hydroxylated (0001) surface of hexagonal La$_2$O$_3$ with 10.0 OH groups per nm², Si atom (in Cl2HSi; bonded to H and 2 Cl, and to O of the surface) of reacted SiHCl3 (split into Cl2HSi (on O) and Cl (on La)), surface concentration Γ = 0.83 nm⁻² by r2SCAN ΔSCF on r2SCAN+rVV10 geometries (remark: not checked against measurements; one of several forms of this termination; the surface is metastable, as it has a lower form; other products may be lower) -> initial-state term of the Si 2p3/2 core-level binding-energy shift relative to Si with one H and 3 Cl neighbours in gaseous SiHCl$_3$ -2.11 eV
(101) surface of α-cristobalite SiO$_2$ with a single-silanol density of 4.9 nm⁻², Si atom (in C6H18ClInSbSi2; bonded to 3 C and Sb; one of 2 alike) of the adsorbed product of the step O-InCl2* + Sb(SiMe3)3 → O-InCl(Sb(SiMe3)2)* + SiMe3Cl (earlier: InCl3 monomer binds at O-H and loses Cl as HCl), surface concentration Γ = 0.61 nm⁻² by r2SCAN ΔSCF on r2SCAN+rVV10 geometries (remark: not checked against measurements; the product may have lower forms) -> initial-state part of the Si 2p3/2 shift (relative to Si bonded to 3 C and Sb in gaseous Sb(SiMe3)3) 0.82 eV
pristine (010) facet of Pnma NiSi (smallest lattice constant b), Si atom (bonded to O and 3 C) of intact adsorbed SiMe3(OH), surface concentration Γ = 0.89 nm⁻² by r2SCAN ΔSCF on r2SCAN+rVV10 geometries (remark: not checked against measurements; the thin slab distorts; the surface is metastable, as it has a lower form) -> initial-state part of the Si 2p3/2 shift (relative to Si bonded to O and 3 C in gaseous SiMe3(OH), after adding the adsorbate-free surface's work function) 2.00 eV